antifluorite potassium sulphide, (111) surface, 8.5 Å thick film
functional: r2SCAN
γ_surf: 0.20 J m-2

Ti4N4SO [Cm]
functional: r2SCAN
electron effective mass m*: 1.00 m₀

TiO2 [P6222]
functional: r2SCAN
theoretical energy band gap: 3.89 eV
measured: TiO2 (anatase, I41/amd): band gap 3.15 eV

Al3 In3 P2 Sb4 [Cm]
functional: PET-OMat-S (machine-learned potential)
Hill shear modulus: 22.89 GPa
Young's modulus (Voigt–Reuss–Hill average): 59.02 GPa
highest Gamma-point phonon wavenumber of the calculated cell: 333.3 cm⁻¹